Simulation summary

* orthorhombic In2Al2AsSb3 in Pmm2, no. 25, (100) biaxial strain, ε = -1.6%: PBEsol average electron effective mass 0.06 m0